DFT results

formula & system & theory & remark & In 3d5/2 chemical shift referenced to the substrate's own In 3d5/2 line [eV] \\
\hline
hydroxylated bixbyite In$_2$O$_3$(111) surface with 3.4 bridging OH groups per nm² & surface In atom (bonded to 5 O, and to O of the adsorbate; 1.7 Å below the adsorbate-free surface's top heavy atom; one of 2 alike) beside reacted acetic acid (split into C2H3O2 (on In) and H (on O)), coverage 0.56 per nm² & HSE06 ΔSCF on r2SCAN+rVV10 geometries & other products may be lower & 0.35 \\